DFT results

the transition state in the aqueous cleavage of the Sc-O bond of ScF2(H2O)-OSc(OH)2(H2O) (a cluster model of Sc2O3) by OH⁻, 3 further explicit waters, etchant at 1 mol/L, hydrolysis; at this point: Sc-O breaks and H transfer | B3LYP-D4/C-PCM | Sc-O distance (bond to the leaving group): 2.560 Å | magnitude of the imaginary frequency: 705 cm-1
second saddle point along the reaction path for Sc–O bond rupture by HF in water-solvated ScCl$_{2}$(H$_{2}$O)-OSc(OH)$_{2}$(H$_{2}$O) (cluster model for Sc$_{2}$O$_{3}$), 3 further explicit waters, etchant at 1 mol/L, a path on which the metal first binds the new group; at this point: Sc-O breaks | B3LYP-D4/C-PCM | Sc-O distance (bond to the leaving group): 3.128 Å | magnitude of the imaginary frequency: 76 cm-1